DFT results

| compound | system | functional | remark | q_Bader(Zn) [e] | Σq_Bader over the ligands [e] | distance the Zn atom is displaced outwards [angstrom] | shortest Zn–surface bond length [angstrom] | number of remaining Zn–surface bonds |
|---|---|---|---|---|---|---|---|---|
| bare wurtzite ZnO(10-10) | top Zn atom (originally bonded to 3 O) carrying 2 Cl and 1 TMEDA (the surface has 2 H on its O atoms; TMEDA = tetramethylethylenediamine), 1.34 nm² cell | r2SCAN+rVV10 | a state may be metastable | 1.20 | -1.07 | 1.92 | 1.89 | 1 |